DFT results

Ti3SiCN [P-3m1, no. 164], neutral missing N atom, periodic cell with 48 atoms
functional: HSE06 hybrid DFT
density of states within about 0.4 eV of the Fermi energy: 0.276 states/eV per atom

ordered In0.5Ga0.5Sb [R3m, no. 160]
functional: DFT (PBEsol)
density of states within about 0.4 eV of the Fermi energy: 0.071 states/eV per atom

D022 Al3V
functional: r2SCAN meta-GGA
density of states within about 0.4 eV of the Fermi energy: 0.250 states/eV per atom

Pt2YSi [Pnma, no. 62], substitutional Ge impurity at the Si site, substitution level 1/8
functional: DFT (PBEsol)
density of states within about 0.4 eV of the Fermi energy: 0.373 states/eV per atom

BiCr2WO8 [Cmmm, no. 65], neutral missing Cr atom, periodic cell with 24 atoms
functional: r2SCAN meta-GGA
density of states within about 0.4 eV of the Fermi energy: 0.224 states/eV per atom
spin polarization ratio near the Fermi energy: 71.84 %
total spin moment ms of the cell: 4.11 Bohr magnetons
largest atomic spin magnetic moment: 2.373 Bohr magnetons

Sc5YS6 [C2/m, no. 12]
functional: DFT (PBEsol)
density of states within about 0.4 eV of the Fermi energy: 0.515 states/eV per atom

Cr3Si-type SnMo3, substitutional Mn impurity at the Mo site, substitution level 1/24
functional: HSEsol
density of states within about 0.4 eV of the Fermi energy: 0.449 states/eV per atom
spin polarization ratio near the Fermi energy: 1.17 %
largest atomic spin magnetic moment: 3.982 Bohr magnetons

Co2Mg2Ge [C2/m, no. 12], substitutional Zn impurity at the Ge site, substitution level 1/6
functional: DFT-LDA
density of states within about 0.4 eV of the Fermi energy: 0.602 states/eV per atom

FeGe2 [I4/mcm], Ru substituting for Ge, 1 in 16
functional: HSE06 hybrid DFT
density of states within about 0.4 eV of the Fermi energy: 0.292 states/eV per atom
spin polarization ratio near the Fermi energy: 5.48 %
total spin moment ms of the cell: 18.52 Bohr magnetons
largest atomic spin magnetic moment: 2.720 Bohr magnetons

AlRh4Ca2Si3 [C222, no. 21], substitutional Sb impurity at the Si site (4-fold site), substitution level 1/9
functional: optB88-vdW
density of states within about 0.4 eV of the Fermi energy: 0.444 states/eV per atom

Ta3Mg5N8 [R-3m, no. 166], neutral missing N atom (next to 3 Mg and 3 Ta), periodic cell with 32 atoms
functional: SCAN+rVV10
density of states within about 0.4 eV of the Fermi energy: 0.182 states/eV per atom

SrIrCoSi2 [I-4m2], Rh substituting for Co, 1 in 5
functional: DFT-LDA
density of states within about 0.4 eV of the Fermi energy: 0.426 states/eV per atom